Simulation summary

When ZnS (P63mc) is calculated with r2SCAN, the mean on site force constant (Zn) is 113 N/m and the mean on site force constant (S) is 155 N/m.
We ran r2SCAN on CuZnP2O7 (P-1, #2) and found that its mean on site force constant (Cu) is 213 N/m, its mean on site force constant (Zn) is 146 N/m, its mean on site force constant (P) is 999 N/m and its mean on site force constant (O) is 367 N/m.